According to HSE06, CrAu₂ (Fmmm) has a total magnetic moment per atom of 0.00 μ_B/atom.

According to r2SCAN, AlBAs2 (P-4m2) (-1.6% uniaxial strain along [001]) has an energy relative to the unstrained structure of 2.384 meV/atom and a uniaxial stress (+ tensile, − compressive) of -2.582 GPa.

At the r2SCAN level, Ca₃La₃AlGa₂Si₃ (C2) shows a volume of 26.3 Å³/atom.

According to LAK, Mg6IrPd2 (P-3m1) has an average DOS within approximately ±0.2 eV of the Fermi level of 0.345 states/eV per atom.

At the N12-SX level, CuGa3As2Se2 (P-4m2) shows a theoretical band gap E_g of 1.02 eV.

At the BEEF-vdW level, MgCuCd₂Se₄ (I-42m) shows a volume of 27.4 Å³/atom.

According to HSE06, Ba₄P₂O (Cmce) (+0.5% isotropic strain within the (001) plane) has a volume of 31.8 Å³/atom.

At the PBEsol level, Sc2MoGa3 (R-3m) shows an average DOS within approximately ±0.4 eV of the Fermi level of 0.688 states/eV per atom, a G_VRH of 66.76 GPa, a Hill-averaged Young's modulus of 168.3 GPa, a C11 of 182.7 GPa, a C12 of 67.63 GPa and a C13 of 80.40 GPa.

At the MS2 level, YNiCuZn (R3m) (remark: doubtful: it includes the strain energy of another functional's geometry) shows a formation enthalpy of -0.28 eV/atom.

At the PET-MAD-S 1.6 (machine-learned potential) level, KLaO₂ (R-3m) (at p = 7.5 GPa) shows a mean κ_lat (T = 300 K) of 9.427 W/m·K, a lattice contribution to the thermal conductivity normal to the c axis at room temperature of 11.13 W/m·K, a lattice thermal conductivity parallel to c (300 K) of 6.023 W/m·K and an isotropic average of the lattice thermal conductivity tensor at room temperature in the absence of isotopic disorder of 9.464 W/m·K.

According to PBEsol, GaAl₃N₂Sb₂ (P3m1) has a volume of 17.2 Å³/atom.

At the HSE06 level, ordered K₁.₅Na₀.₅Te (P-4m2) shows a lattice parameter along the a axis of 5.658 Å, a unit-cell parameter c of 7.993 Å, a crystallographic density D_x of 2.567 g/cc and an avg. NN distance r_NN of 3.445 Å.

According to r2SCAN, AlNiCu₂ (Pmm2) (at the lattice parameters of IrNiCu₂) has a total EPC strength λ of 0.234 and an electronic mean free path at room temperature of 14.41 nm.

At the PBEsol level, ordered Cs₁.₅Rb₀.₅Te (P-4m2) shows a hole effective mass m_h* harmonically averaged over directions of 1.769 m_e, a G_VRH of 4.48 GPa, a Hill-averaged Young's modulus of 11.91 GPa, a C11 of 17.44 GPa and a C12 of 9.33 GPa.

At the r2SCAN level, NiRh2Zn3 (P4/mmm) (on the lattice of NiAu2Zn3) shows an avg. NN distance r_NN of 2.634 Å and an average distance from the Rh site to its 13 nearest neighbors of 2.804 Å.

At the PBEsol level, Lu₂PtO₂ (I4/mmm) (remark: doubtful) shows an average DOS within approximately ±0.2 eV of the Fermi level of 0.026 states/eV per atom.